Relaxed structures from a DFT study of the aqueous cleavage of the Si-C bond of SiF3-C2H5 (a cluster model of a low-k film, as made or after a plasma) by water; 3 further explicit waters

They can include metastable forms and fragments. Learned potentials proposed many of the starting structures.

The reactants' complex (2 C, 3 F, 13 H, 4 O and 1 Si atoms, singlet), relaxed in B3LYP-D4 in a continuum of water:
23
pbc="F F F"
C 1.03 1.185 1.545
C 0.56 1.396 0.095
Si 1.836 1.055 -1.162
F 3.111 2.016 -1.019
F 1.337 1.259 -2.666
F 2.448 -0.422 -1.096
O -0.62 -1.294 -1.954
O 0.272 -2.341 0.419
O -2.769 -0.163 -0.657
O -1.767 -1.059 1.747
H 1.349 0.146 1.718
H 1.873 1.846 1.801
H 0.209 1.403 2.245
H -0.306 0.758 -0.137
H 0.228 2.437 -0.066
H 0.034 -2.001 -0.48
H -0.956 -1.954 -2.578
H -0.979 -1.515 1.359
H 1.141 -1.957 0.609
H -1.426 -0.859 -1.579
H -2.741 0.805 -0.681
H -2.466 -0.405 0.254
H -1.4 -0.339 2.283

The products' complex (2 C, 3 F, 13 H, 4 O and 1 Si atoms, singlet), relaxed in B3LYP-D4 in a continuum of water:
23
pbc="F F F"
C -0.818 0.624 1.819
C 0.516 0.066 2.313
Si 1.482 0.734 -1.629
F -0.117 0.55 -2.243
F 3.064 0.858 -1.044
F 2.032 0.815 -3.169
O 1.075 2.142 -0.85
O -0.712 -2.147 -0.357
O -2.399 -0.67 -1.478
O 1.336 -0.805 -0.946
H -0.885 0.592 0.722
H -1.668 0.047 2.219
H -0.954 1.674 2.127
H 0.648 -0.987 2.017
H 0.591 0.112 3.412
H 0.149 2.404 -0.957
H -1.503 -1.581 -0.754
H 0.152 -1.603 -0.583
H -0.807 -2.159 0.612
H -1.714 -0.048 -1.809
H -2.952 -0.153 -0.87
H 1.366 0.632 1.899
H 2.116 -1.098 -0.45

An intermediate (2 C, 3 F, 13 H, 4 O and 1 Si atoms, singlet), relaxed in B3LYP-D4 in a continuum of water:
23
pbc="F F F"
C -1.336 0.249 -1.116
C -0.733 1.662 -1.225
Si 0.463 2.055 0.16
F -0.653 3.014 1.064
F 1.441 3.375 0.024
F 1.749 1.117 -0.575
O 0.638 1.043 1.519
O 2.23 -1.501 -0.774
O -1.421 -2.518 1.256
O 0.944 -1.49 1.443
H -0.555 -0.527 -1.131
H -2.026 0.04 -1.949
H -1.904 0.124 -0.179
H -1.542 2.41 -1.236
H -0.198 1.759 -2.185
H 0.066 1.3 2.259
H 0.021 -1.915 1.352
H 1.756 -1.909 -1.515
H 2.093 -0.53 -0.874
H -1.872 -2.177 0.466
H -1.421 -3.484 1.15
H 0.812 -0.47 1.507
H 1.446 -1.628 0.559

The products' complex (2 C, 3 F, 13 H, 4 O and 1 Si atoms, singlet), relaxed in B3LYP-D4 in a continuum of water:
23
pbc="F F F"
C 0.178 -0.506 -2.435
C -0.967 0.044 -1.585
Si -0.263 -2.38 1.176
F -0.561 -3.16 -0.177
F -0.146 -3.521 2.282
F -1.599 -1.58 1.531
O -1.501 1.405 2.188
O 1.024 -1.48 1.094
O 1.14 0.966 1.596
O 1.702 2.439 -0.646
H 0.855 0.298 -2.772
H -0.197 -1.015 -3.337
H 0.786 -1.233 -1.873
H -1.666 -0.754 -1.288
H -1.551 0.799 -2.136
H -1.856 0.503 2.139
H -1.683 1.693 3.097
H 2.595 2.818 -0.654
H 1.077 -0.447 1.29
H -0.594 0.521 -0.665
H 1.353 1.489 0.784
H 0.212 1.212 1.837
H 1.661 1.891 -1.446

An intermediate (2 C, 3 F, 13 H, 4 O and 1 Si atoms, singlet), relaxed in B3LYP-D4 in a continuum of water:
23
pbc="F F F"
C -0.446 1.855 -1.348
C 0.503 0.641 -1.354
Si 1.958 0.856 -0.211
F 1.917 2.035 0.926
F 2.877 1.841 -1.222
F 3.136 -0.278 -0.193
O -2.155 -1.757 0.544
O -1.227 0.388 2.052
O 0.468 -2.677 0.581
O 1.198 -0.217 1.202
H -1.275 1.712 -2.059
H 0.079 2.782 -1.631
H -0.889 2.019 -0.353
H -0.055 -0.272 -1.098
H 0.904 0.493 -2.371
H -2.49 -1.524 -0.337
H -1.681 -0.311 1.527
H -2.844 -2.322 0.932
H -1.571 1.227 1.709
H -0.492 -2.47 0.496
H 0.747 -2.958 -0.305
H 1.02 -1.175 0.949
H 0.318 0.113 1.561
